When the etch step (*N)2(*NH)SiH + H2O(g) → (*N)2(*NH)Si(OH) + H2(g) (H2O replacing H) on β-Si3N4(0001) surface with 6.0 Si-H and 6.0 NH groups per nm² (1.50 nm² surface cell) is calculated with transition-state theory on RPBE//r2SCAN+rVV10 (remark: r2SCAN+rVV10 missed its lab check on barriers), the log10 of the rate of crossing the barrier in s⁻¹ (from the gas at 1 Torr, per free site, 25 °C) is -28.9, the log10 of the rate of crossing the barrier in s⁻¹ (from the gas at 1 Torr, per free site, 250 °C) is -15.9 and the log10 of the rate of crossing the barrier in s⁻¹ (from the gas at 1 Torr, per free site, 600 °C) is -8.9.
We ran transition-state theory on HSE06-D3(BJ)//r2SCAN+rVV10 with a CCSD(T) cluster correction on the etch step (*Si)GeH2(OH) + H(g) → *Si• + GeH3(OH)(g) (H• breaking the last Ge-Si back bond, from the Ge side) on hydrogen-terminated silicon (111) with one Si-H bond per top-layer atom (1.15 nm² surface cell) (remark: this method missed its lab check on barriers; a lower path may exist; for an etchant aimed at that atom, though a free one may go elsewhere; semilocal DFT tends to lower or remove radicals' barriers) and found that its log10 of the rate of crossing the barrier in s⁻¹ (from the gas at 1 Torr, per free site, 25 °C) is 0.4, its log10 of the rate of crossing the barrier in s⁻¹ (from the gas at 1 Torr, per free site, 250 °C) is 2.5 and its log10 of the rate of crossing the barrier in s⁻¹ (from the gas at 1 Torr, per free site, 600 °C) is 3.7.
We ran transition-state theory on RPBE//r2SCAN+rVV10 on the ligand transfer F* + SiCl3(CH3) → Cl* + SiFCl2(CH3), which hands Cl to a top Li atom (originally bonded to 5 F) on LiF(100) facet (1.18 nm² surface cell) (remark: r2SCAN+rVV10 missed its lab check on barriers; a lower path may exist) and found that its log10 of the rate of crossing the barrier in s⁻¹ (from the gas at 1 Torr, per free site, 150 °C) is -14.5, its log10 of the rate of crossing the barrier in s⁻¹ (from the gas at 1 Torr, per free site, 250 °C) is -11.4 and its log10 of the rate of crossing the barrier in s⁻¹ (from the gas at 1 Torr, per free site, 350 °C) is -9.4.
When the reaction O-H* + GeH4 → O-GeH3* + H2 (first ligand exchange) on hydroxylated α-Al2O3(0001), with 15.3 bridging OH per nm² (1.37 nm² supercell) is calculated with transition-state theory on rev-vdW-DF2//r2SCAN+rVV10 (remark: r2SCAN+rVV10 missed its lab check on barriers), the log10 of the rate of crossing the barrier in s⁻¹ (from the gas at 1 Torr, per free site, 100 °C) is -21.5, the log10 of the rate of crossing the barrier in s⁻¹ (from the gas at 1 Torr, per free site, 200 °C) is -16.5, the log10 of the rate of crossing the barrier in s⁻¹ (from the gas at 1 Torr, per free site, 300 °C) is -13.3, the log10 of the rate of crossing the barrier in s⁻¹ (from the gas at 1 Torr, per free site, 400 °C) is -11.0, the log10 of the rate constant of crossing the barrier in s⁻¹ (from the adsorbed state, 100 °C) is -15.0 and the log10 of the rate constant of crossing the barrier in s⁻¹ (from the adsorbed state, 200 °C) is -9.6.
When the reaction Mg-O-H* + GaMe3 → Mg-O-GaMe2* + CH4 (next cycle's ligand exchange; following O-H* + MgCp2 → O-Mg(C5H5)* + CpH and then O-Mg(C5H5)* + H2O → O-Mg(OH)* + CpH; the grafted Mg is bonded to two O and one OH of the surface) on OH-terminated α-cristobalite SiO2(101) with 4.9 OH nm⁻² as single silanols (1.63 nm² supercell) is calculated with transition-state theory on RPBE//r2SCAN+rVV10 (remark: r2SCAN+rVV10 missed its lab check on barriers; a higher saddle may lie on the way; the starting surface has a lower form), the log10 of the rate of crossing the barrier in s⁻¹ (from the gas at 1 Torr, per free site, 200 °C) is -9.3, the log10 of the rate of crossing the barrier in s⁻¹ (from the gas at 1 Torr, per free site, 300 °C) is -7.7, the log10 of the rate of crossing the barrier in s⁻¹ (from the gas at 1 Torr, per free site, 400 °C) is -6.5, the log10 of the rate constant of crossing the barrier in s⁻¹ (from the adsorbed state, 100 °C) is -4.1, the log10 of the rate constant of crossing the barrier in s⁻¹ (from the adsorbed state, 200 °C) is -0.6 and the log10 of the rate constant of crossing the barrier in s⁻¹ (from the adsorbed state, 300 °C) is 1.7.
We ran transition-state theory on rev-vdW-DF2//r2SCAN+rVV10 on the etch step (*C)3CF + HF(g) → (*C)2CF2 + *CH (HF breaking the C-C back bond) on F-covered diamond(111) at 1 monolayer (F : top C = 1:1) (0.88 nm² surface cell) (remark: r2SCAN+rVV10 missed its lab check on barriers) and found that its log10 of the rate of crossing the barrier in s⁻¹ (from the gas at 1 Torr, per free site, 25 °C) is -162.0, its log10 of the rate of crossing the barrier in s⁻¹ (from the gas at 1 Torr, per free site, 250 °C) is -91.5 and its log10 of the rate of crossing the barrier in s⁻¹ (from the gas at 1 Torr, per free site, 600 °C) is -53.9.
When the reaction H(g) + CH3* → CH2* + H2(g) (abstraction by a radical) at a surface Si atom on otherwise H-saturated 4H-SiC(0001) (H* on an Si next to the site, 0.98 nm² cell) is calculated with transition-state theory on ωB97M-V//r2SCAN+rVV10 (remark: r2SCAN+rVV10 missed its lab check on barriers), the log10 of the rate of crossing the barrier in s⁻¹ (from the gas at 1 Torr, per free site, 1100 °C) is 3.4, the log10 of the rate of crossing the barrier in s⁻¹ (from the gas at 1 Torr, per free site, 1350 °C) is 3.7 and the log10 of the rate of crossing the barrier in s⁻¹ (from the gas at 1 Torr, per free site, 1600 °C) is 3.9.
When the etch step (*Ge)2GeF2 + Cl2(g) → (*Ge)GeClF2 + *GeCl (Cl2 breaking the Ge-Ge back bond; once the site has reacted with 1 F2) on Ge(111) with one F bonded to every outermost Ge atom (1.25 nm² surface cell) is calculated with transition-state theory on rev-vdW-DF2//r2SCAN+rVV10 (remark: r2SCAN+rVV10 missed its lab check on barriers; a lower path may exist; an adsorbed atom starts beneath the surface), the log10 of the rate of crossing the barrier in s⁻¹ (from the gas at 1 Torr, per free site, 25 °C) is -3.9, the log10 of the rate of crossing the barrier in s⁻¹ (from the gas at 1 Torr, per free site, 250 °C) is -1.2, the log10 of the rate of crossing the barrier in s⁻¹ (from the gas at 1 Torr, per free site, 600 °C) is 0.4, the log10 of the rate constant of crossing the barrier in s⁻¹ (from the adsorbed state, 25 °C) is 3.3 and the log10 of the rate constant of crossing the barrier in s⁻¹ (from the adsorbed state, 250 °C) is 7.1.